Computed values

formula	symmetry	method	static dielectric constant
Cs2UO2Cl4	C2/m	r2SCAN and r2SCAN+rVV10	5.7